Q: What does LAK on r2SCAN geometries give for an O atom (bonded to 2 Ga and 1 Zn; 3.11 Å from the defect) at interstitial H (charge -1; as a hydroxyl; nearest metals Ga at 2.4 Å, Zn at 2.5 Å, Ga at 2.5 Å, Zn at 2.7 Å and Zn at 2.8 Å) in InGaZnO$_{4}$ (amorphous, quench rate = 3 K/ps) (remark: such values missed their lab check; a learned potential made the glass; it may ionize in a larger cell; metals trap two of the electrons, and in HSE06 such forms are almost never as stable as charge +1; includes a lasting rearrangement of the glass)?
A: The ¹⁷O quadrupolar coupling constant C_Q is 4.69 MHz.

Task: estimate the r2SCAN result for an O atom (bonded to 2 Ga and 2 Zn; 3.02 Å from the defect) at interstitial H (charge -1; as a hydroxyl; nearest metals Zn at 2.6 Å, Ga at 2.6 Å, In at 2.8 Å, Ga at 2.9 Å and Zn at 3.3 Å) in In-Ga-Zn oxide (amorphous, 3:2:1 metal atomic ratio) (remark: such values missed their lab check; a learned potential made the glass; metals trap two of the electrons, and in HSE06 such forms are almost never as stable as charge +1; includes a lasting rearrangement of the glass).
Answer: ¹⁷O quadrupolar coupling constant C_Q -3.14 MHz and asymmetry η$_{Q}$ of the quadrupole coupling tensor 0.43

Q: What does LAK on r2SCAN geometries give for an O atom (bonded to 3 In and 1 Ga; 3.37 Å from the defect) at an O vacancy holding two H (charge +2; as one H on metal and a hydroxyl; the missing O was bonded to 4 In; nearest metals In at 2.1 Å, In at 2.2 Å, In at 2.3 Å, In at 2.3 Å and In at 3.4 Å) in In-Ga-Zn oxide (amorphous, 10:1:1 metal atomic ratio) (remark: such values missed their lab check; a learned potential made the glass)?
A: The ¹⁷O quadrupolar coupling constant C_Q is -2.22 MHz.

Task: estimate the HSE06 on r2SCAN geometries result for an O atom (bonded to 1 In and 2 Ga; 2.83 Å from the defect) at interstitial H (charge -1; as H on metal; nearest metals Zn at 1.6 Å, Ga at 1.8 Å, In at 3.1 Å, Ga at 3.2 Å and Ga at 3.2 Å) in In-Ga-Zn oxide (amorphous, 1:2:1 metal atomic ratio) (remark: such values missed their lab check; a learned potential made the glass; usually not the lowest form at this charge).
Answer: ¹⁷O quadrupolar coupling constant C_Q 6.55 MHz

Task: estimate the LAK on r2SCAN geometries result for an O atom (bonded to 3 Ga; 3.69 Å from the defect) at interstitial H (charge -1; as H on metal; nearest metals Ga at 1.7 Å, Ga at 1.8 Å, Ga at 2.6 Å, Ga at 3.2 Å and Ga at 3.4 Å) in amorphous form of Ga$_{2}$O$_{3}$ (remark: such values missed their lab check; a learned potential made the glass; usually not the lowest form at this charge).
Answer: ¹⁷O quadrupolar coupling constant C_Q 4.72 MHz

Q: What does HSE06 on r2SCAN geometries give for an O atom (bonded to 2 In and 1 Ga; 2.04 Å from the defect) at interstitial H (charge -1; as a hydroxyl; nearest metals Ga at 2.4 Å, In at 2.5 Å, In at 2.6 Å, Zn at 2.7 Å and In at 3.0 Å) in In-Ga-Zn oxide (amorphous, 2:1:1 metal atomic ratio) (remark: such values missed their lab check; a learned potential made the glass; it may ionize in a larger cell; metals trap two of the electrons, and in HSE06 such forms are almost never as stable as charge +1)?
A: The ¹⁷O quadrupolar coupling constant C_Q is 5.16 MHz.

Q: What does LAK on r2SCAN geometries give for an O atom (bonded to 3 In; 3.99 Å from the defect) at an O vacancy holding two H (charge 0; as two H on metals; the missing O was bonded to 1 In and 3 Zn; nearest metals Zn at 1.9 Å, Zn at 2.1 Å, In at 2.1 Å, Zn at 2.8 Å and Zn at 3.3 Å) in In-Ga-Zn oxide (amorphous, 3:1:1 metal atomic ratio) (remark: such values missed their lab check; a learned potential made the glass)?
A: The ¹⁷O quadrupolar coupling constant C_Q is 4.80 MHz.

Q: What does r2SCAN with semicore states give for an O atom (bonded to 2 In and 2 Ga at 1.88 to 2.44 Å) in amorphous In-Ga oxide (In:Ga = 3:1) (defect-free, quenched sample 1) (remark: such values missed their lab check; a learned potential made the glass)?
A: The ¹⁷O quadrupolar coupling constant C_Q is -2.29 MHz.

Q: What does HSE06 on r2SCAN geometries give for an O atom (of a hydroxyl; neighbours Zn at 2.01 Å (which has 4 O), In at 2.14 Å (6 O), In at 2.54 Å (6 O); H at 0.981 Å; 0.98 Å from the defect) at interstitial H (charge -1; as a hydroxyl; nearest metals Zn at 2.5 Å, In at 2.7 Å, Zn at 2.7 Å, In at 3.0 Å and Ga at 3.1 Å) in In-Ga-Zn oxide (amorphous, 2:2:1 metal atomic ratio) (remark: such values missed their lab check; a learned potential made the glass; metals trap two of the electrons, and in HSE06 such forms are almost never as stable as charge +1)?
A: The ¹⁷O quadrupolar coupling constant C_Q is -5.80 MHz and the asymmetry η$_{Q}$ of the quadrupole coupling tensor is 0.45.

Task: estimate the HSE06 on r2SCAN geometries result for an O atom (bonded to 2 Ga and 1 Zn; 3.04 Å from the defect) at an O vacancy holding two H (charge +2; as one H on metal and a hydroxyl; the missing O was bonded to 3 Ga; nearest metals Ga at 1.8 Å, Ga at 1.9 Å, Ga at 2.2 Å, Ga at 3.4 Å and Ga at 3.7 Å) in amorphous gallium-zinc oxide (5:1 Ga:Zn) (remark: such values missed their lab check; a learned potential made the glass).
Answer: ¹⁷O quadrupolar coupling constant C_Q 4.70 MHz

Q: What does r2SCAN give for an O atom (bonded to 2 In, 1 Ga and 1 Zn at 1.88 to 2.34 Å) in In-Ga-Zn oxide (amorphous, 2:1:2 metal atomic ratio) (non-defective cell, melt-quench realization 2) (remark: such values missed their lab check; a learned potential made the glass)?
A: The ¹⁷O quadrupolar coupling constant C_Q is 1.71 MHz and the asymmetry η$_{Q}$ of the quadrupole coupling tensor is 0.39.

Q: What does HSE06 on r2SCAN geometries give for an O atom (bonded to 1 In, 1 Ga and 1 Zn; 2.98 Å from the defect) at an O vacancy holding one H (charge +1; as H on metal; the missing O was bonded to 1 In and 2 Ga; nearest metals Ga at 1.8 Å, In at 2.2 Å, Ga at 2.9 Å, Ga at 3.4 Å and Ga at 3.6 Å) in In-Ga-Zn oxide (amorphous, 2:3:1 metal atomic ratio) (remark: such values missed their lab check; a learned potential made the glass; includes a lasting rearrangement of the glass)?
A: The ¹⁷O quadrupolar coupling constant C_Q is 4.36 MHz.

Task: estimate the r2SCAN result for an O atom (bonded to 1 In and 3 Zn; 4.00 Å from the defect) at interstitial H (charge +1; as a hydroxyl; nearest metals Zn at 2.5 Å, Zn at 2.5 Å, Zn at 2.6 Å, Zn at 2.7 Å and Ga at 3.2 Å) in In-Ga-Zn oxide (amorphous, 1:1:4 metal atomic ratio) (remark: such values missed their lab check; a learned potential made the glass).
Answer: ¹⁷O quadrupolar coupling constant C_Q -2.71 MHz and asymmetry η$_{Q}$ of the quadrupole coupling tensor 0.14

Q: What does LAK on r2SCAN geometries give for an O atom (bonded to 1 In and 3 Zn; 3.88 Å from the defect) at interstitial H (charge -1; as a hydroxyl; nearest metals Zn at 2.2 Å, In at 2.4 Å, Zn at 2.5 Å, In at 2.6 Å and Zn at 2.6 Å) in amorphous indium-zinc oxide (1:3 In:Zn) (remark: such values missed their lab check; a learned potential made the glass; it may ionize in a larger cell; metals trap two of the electrons, and in HSE06 such forms are almost never as stable as charge +1; includes a lasting rearrangement of the glass; the sign means little, as η is near 1)?
A: The ¹⁷O quadrupolar coupling constant C_Q is -2.49 MHz.

Q: What does LAK on r2SCAN geometries give for an O atom (bonded to 2 In and 1 Ga; 3.38 Å from the defect) at an O vacancy holding one H (charge -1; as H on metal; the missing O was bonded to 3 In; nearest metals In at 1.6 Å, In at 2.1 Å, Ga at 3.1 Å, In at 3.5 Å and In at 3.6 Å) in amorphous indium-gallium oxide (1:1 In:Ga) (remark: such values missed their lab check; a learned potential made the glass; it may ionize in a larger cell; metals trap two of the electrons, and in HSE06 such forms are almost never as stable as charge +1)?
A: The ¹⁷O quadrupolar coupling constant C_Q is 4.12 MHz.